Calculated properties

| compound | symmetry | functional | E$_{form}$ [eV per atom] |
|---|---|---|---|
| W$_2$BaTeO$_9$ | P2$_1$, monoclinic | r2SCAN | -2.28 |